First-principles data

| compound | symmetry | functional | result |
|---|---|---|---|
| Zn$_{2}$MnNbO$_{6}$ | P1 | r2SCAN+U | bulk-to-shear modulus ratio 2.25; longitudinal speed of sound 6.78 km/s; v$_{t}$ 3.58 km/s; mean sound speed 4.00 km/s; θ$_{D}$ 540 K; minimum lattice contribution to the thermal conductivity 1.6 W m-1 K-1 |
| CsK$_{2}$ZnH$_{5}$ | I4/mcm | r²SCAN | calculated band gap E$_{g}$ 3.4 eV |
| ilmenite-type CuVO$_{3}$ | R$\bar{3}$ | r²SCAN | absolute value of eQV_zz/h at the vanadium nucleus 4.75 MHz; highest ν$_{NQR}$(V) 1.02 MHz; EFG tensor eigenvalue V$_{zz}$ for O -2.93 ×10²¹ V/m²; O quadrupolar asymmetry parameter η$_{Q}$ 0.78; absolute value of eQV_zz/h at the oxygen nucleus 1.81 MHz; highest ν$_{NQR}$(O) 0.497 MHz |
| Ba$_{2}$Al$_{7}$Si | P$\bar{4}$m2 | r²SCAN | 400–700 nm absorption cross section per volume of a sphere in water in the small-particle limit 10 μm²/μm³; 700–1350 nm absorption cross section per volume of a sphere in water in the small-particle limit 4.4 μm²/μm³ |
| NaLa(CO3)2 | Pmc21 | r2SCAN shifted to the HSE06 gap | E$_{onset}$ (direct absorption, α = 1/μm) 6.97 eV; calculated offset of the absorption onset above the band gap 0.34 eV; E$_{onset}$ (direct absorption, α = 10/μm) 7.33 eV; direct-transition absorption coefficient α(589 nm) 0.00 per μm; theoretical maximum power conversion efficiency of a 0.5 μm thick solar cell from direct absorption 0.0 % |
| Ba$_{4}$PbF$_{10}$ | I4/mmm | r²SCAN | electron density-of-states effective mass 1.1 m0; effective DOS N$_{c}$ (T = 300 K) 2.9e+19 per cm³; energy distance from the lowest conduction band to the next 1.55 eV; hole mass 5.6 m0; density-of-states mass m$_{d}$* for holes 4.9 m0; N$_{V}$ (300 K) 2.7e+20 per cm³ |
| Sc$_{3}$Fe$_{2}$Ge$_{4}$ | P$\bar{1}$ | r²SCAN | bulk modulus B 99 GPa |
| Zr$_{2}$MnAl | P4/mmm | r²SCAN | largest sphere-integrated spin magnetic moment 3.75 μ_B |